DFT results

Q: What does RPBE//PBE0-D3(BJ) give for the gas-phase reaction cyclo[CH2CH2CH2CH2CHCH] → chd + H2 (chd: 1,3-cyclohexadiene) (remark: not checked against measurements)?
A: The reaction enthalpy at 298 K is 90.7 kJ mol⁻¹.

Q: What does r²SCAN give for an O atom (bonded to 1 In and 2 Ga; 3.99 Å from the defect) at interstitial H (charge -1; as H on metal; nearest metals Zn at 1.6 Å, In at 2.1 Å, Zn at 2.8 Å, In at 3.0 Å and Ga at 3.3 Å) in amorphous form of InGaZnO4 (remark: not checked against measurements; a learned potential made the glass; usually not the lowest form at this charge; without the cell's charged background, about 0.2 eV higher per unit of positive charge; with the core hole its sign may differ)?
A: The initial-state chemical shift of the O 1s binding energy from its mean in the defect-free film is 0.09 eV and the change in the atom's initial-state O 1s binding energy on introducing the defect is 0.06 eV.